* CeP₂O₇ in Pca2₁, #29: r²SCAN crystallographic density Dx 3.13 g cm⁻³, energy above the convex hull of competing phases -9 meV/atom, cohesive energy Ec 5.85 eV/atom
* BaCuSi₂O₆ in Pmmm, #47: r²SCAN crystallographic density Dx 5.92 g cm⁻³, energy above the convex hull of competing phases 577 meV/atom, cohesive energy Ec 5.35 eV/atom, DOS(EF) 0.11 per eV per atom
* BiPO4 in P21/m: r2SCAN+D4 crystallographic density Dx 6.30 g cm⁻³, energy above the convex hull of competing phases 5 meV/atom [observed: density 6.323 g/cm³]
* LaPb in P4/mmm, #123, spin polarisation off: r²SCAN crystallographic density Dx 9.08 g cm⁻³, cohesive energy Ec 4.11 eV/atom, DOS(EF) 0.928 per eV per atom
* CaCuBi2 in P4/nmm: r2SCAN+rVV10 crystallographic density Dx 8.57 g cm⁻³, cohesive energy Ec 3.27 eV/atom, DOS(EF) 0.386 per eV per atom
* SrGa in Pm-3m: DFT-LDA crystallographic density Dx 4.88 g cm⁻³, DOS(EF) 0.56 per eV per atom
* SrPd₂As₂ in I4/mmm, #139: GGA-PBEsol crystallographic density Dx 7.72 g cm⁻³, DOS(EF) 0.37 per eV per atom
* LiCu2Br3 in Imm2: r²SCAN crystallographic density Dx 4.44 g cm⁻³, energy above the convex hull of competing phases 37 meV/atom, cohesive energy Ec 3.02 eV/atom
* alpha-CaH₂: r2SCAN+rVV10 crystallographic density Dx 2.00 g cm⁻³, energy above the convex hull of competing phases -365 meV/atom, cohesive energy Ec 2.99 eV/atom [observed: density 1.902 g/cm³ (orthorhombic), cohesive energy 2.75 eV per atom]
* LiInGeS₄ in Imma, #74: r2SCAN+rVV10 crystallographic density Dx 3.89 g cm⁻³, energy above the convex hull of competing phases 88 meV/atom, cohesive energy Ec 3.67 eV/atom
* LuOI in P4/nmm, #129: optB86b-vdW crystallographic density Dx 7.77 g cm⁻³, energy above the convex hull of competing phases -87 meV/atom
* PtBe₁₂ in I4/mmm, #139: r2SCAN+rVV10 crystallographic density Dx 4.62 g cm⁻³, energy above the convex hull of competing phases 131 meV/atom, cohesive energy Ec 4.15 eV/atom, DOS(EF) 0.13 per eV per atom [observed: density 4.521 g/cm³ (X-ray density)]
* GeAs in P6₃/mmc, #194: r2SCAN+rVV10 crystallographic density Dx 5.17 g cm⁻³, cohesive energy Ec 3.60 eV/atom, DOS(EF) 0.05 per eV per atom [observed: GeAs (tetragonal high-pressure phase (distorted NaCl), quenched, I4mm): density 6.1 g/cm³ (X-ray density)]
* TeSe2 in C2: r2SCAN+D4 crystallographic density Dx 5.39 g cm⁻³
* ThGeSe in I4/mmm, #139: r2SCAN+rVV10 crystallographic density Dx 8.86 g cm⁻³, energy above the convex hull of competing phases -106 meV/atom, cohesive energy Ec 5.84 eV/atom, DOS(EF) 0.17 per eV per atom [observed: ThGeSe (P4/nmm): density 8.91 g/cm³ (from X-ray cell)]
* Mg₅Ga₃ in C2/m, #12: r²SCAN crystallographic density Dx 3.45 g cm⁻³, energy above the convex hull of competing phases 29 meV/atom, cohesive energy Ec 2.26 eV/atom, DOS(EF) 0.41 per eV per atom
* Ge5Te4I2 in Cm: optB88-vdW crystallographic density Dx 5.56 g cm⁻³
* ZrTa₂NbB₄ in Pmm2, #25: r²SCAN crystallographic density Dx 10.36 g cm⁻³, energy above the convex hull of competing phases 26 meV/atom, cohesive energy Ec 7.43 eV/atom, DOS(EF) 0.23 per eV per atom
* LiMg₂Ga₃ in P3̄m1, #164: r²SCAN crystallographic density Dx 4.00 g cm⁻³, energy above the convex hull of competing phases 139 meV/atom, cohesive energy Ec 2.35 eV/atom, DOS(EF) 0.34 per eV per atom
* Ca₃La₃(BO₃)₅ in P6₃mc, #186: r²SCAN crystallographic density Dx 4.50 g cm⁻³, energy above the convex hull of competing phases -11 meV/atom, cohesive energy Ec 6.79 eV/atom
* ZrPtP in P6₃/mmc, #194: GGA-PBEsol crystallographic density Dx 10.49 g cm⁻³, DOS(EF) 0.49 per eV per atom
* TiMoRe2 in Fm-3m: GGA-PBE crystallographic density Dx 14.06 g cm⁻³, energy above the convex hull of competing phases -58 meV/atom, cohesive energy Ec 7.10 eV/atom, DOS(EF) 0.38 per eV per atom
* KCrSbO₆ in P2/c, #13: r²SCAN crystallographic density Dx 3.58 g cm⁻³, energy above the convex hull of competing phases 36 meV/atom, cohesive energy Ec 4.43 eV/atom
* CsPd₅TlTe₂ in P6̄m2, #187: r2SCAN+rVV10 crystallographic density Dx 9.15 g cm⁻³, energy above the convex hull of competing phases 116 meV/atom, cohesive energy Ec 3.78 eV/atom, DOS(EF) 0.50 per eV per atom